First-principles data

AlCuN (space group P4/nmm), at 12 GPa / r2SCAN / density of states within about 0.2 eV of the Fermi energy 0.086 states/eV per atom
LaCaPtAl (space group No. 160) / PBEsol / density of states within about 0.2 eV of the Fermi energy 1.104 states/eV per atom / G$_{VRH}$ 7.49 GPa / isotropic Young's modulus in the Voigt–Reuss–Hill (VRH) scheme 20.49 GPa / elastic stiffness c11 68.65 GPa / elastic stiffness c12 47.10 GPa / elastic stiffness c13 18.19 GPa
Ir3ZnGa2 (space group P4/mmm) / N12 / density of states within about 0.2 eV of the Fermi energy 0.187 states/eV per atom
Nb$_{2}$Ru (space group No. 139) / r2SCAN / density of states within about 0.2 eV of the Fermi energy 0.858 states/eV per atom / average band velocity magnitude at E$_{F}$ 4.172 10⁵ m/s / orientationally averaged unscreened plasma frequency 5.604 eV / in-plane Drude plasma frequency 5.875 eV / ω$_{p}$ ∥ c 5.019 eV / ρ$_{0λ}$ averaged over transport directions 9.220 10⁻¹⁶ Ω m²